Simulation summary

Cr2BC [Cmcm] / r2SCAN meta-GGA / ΔEf -0.20 eV per atom
Sc2Co17 [R-3m] / GGA-PBE / ΔEf -0.09 eV per atom
Rb3KO2 [P21/m] / r2SCAN meta-GGA / ΔEf -1.05 eV per atom
LiCaAlF6 (lithium calcium aluminium fluoride) [P31c] / HSE06 hybrid DFT / ΔEf -3.70 eV per atom
BiVO4 [P21/m], no spin / GGA-PBE / ΔEf -1.89 eV per atom
SrMgH4 [Cmc2_1] / GGA-PBE / ΔEf -0.39 eV per atom
RbSrSb [P4/nmm], spin-restricted / r2SCAN meta-GGA / ΔEf -0.96 eV per atom
YCo4B4 [P4_2/nmc] / r2SCAN meta-GGA / ΔEf -0.42 eV per atom
K2NaCrAs2 [C2/m] / r2SCAN meta-GGA / ΔEf -0.45 eV per atom
L12 PdCu3 [Pm-3m] / r2SCAN meta-GGA / ΔEf -0.10 eV per atom
BaPb [P2_12_12_1] / GGA-PBE / ΔEf -0.56 eV per atom; vs lab value: BaPb (Cmcm): formation enthalpy -150 kJ/mol
Na3AlAs2 [Ibam] / vdW-DF3-opt2 / ΔEf -0.54 eV per atom
TlPd2Se3 [P-3m1] / GGA-PBE / ΔEf -0.40 eV per atom
Rb3GdCl6 [P2_1/c] / r2SCAN+rVV10 / ΔEf -2.48 eV per atom
K2NaTlAs2 [Ibam] / HSEsol / ΔEf -0.44 eV per atom
TaVB2 [Amm2] / r2SCAN meta-GGA / ΔEf -0.87 eV per atom